At the r2SCAN level, NaBaTa2O6 (space group P4/mmm) shows an intrinsic resistivity at 300 K of 14.3 μΩ·cm.

According to PET-OMAD-S (machine-learned potential), K2PtP2 (space group Cmcm) (remark: without LO-TO splitting) has an ω_max(Γ) of 483 cm⁻¹.

At the r2SCAN level, Nb3VCN2 (space group Immm) shows a V/N of 11.5 Å^3/atom.

According to HSE06, AlInO₂ (space group I4mm, No. 107) (+2% uniaxial deformation along [110], cell otherwise fixed) has a calculated bandgap energy of 3.20 eV.

According to r2SCAN, ZnPd2Cu (space group Fm-3m) has a density ρ of 10.51 g/cc, a ⟨d_NN⟩ of 2.598 Å, a unit cell dimension a of 6.001 Å and an average of the 8 shortest interatomic distances from the Zn site of 2.598 Å.

At the r²SCAN+D3(BJ) level, rock-salt GaN (remark: doubtful: it includes the strain energy of another functional's geometry) shows an energy relative to wurtzite of 375.4 meV atom⁻¹.

At the PBEsol level, Mn₃N (space group P6₃22, No. 182) (remark: not the ground state) shows a magnetization M of 0.63 Bohr magnetons per atom.

At the HSE06 level, InBiO₃ (space group R3̄, No. 148) (pressurized to 2 GPa) shows a calculated lowest direct band-gap energy E_dir of 2.907 eV.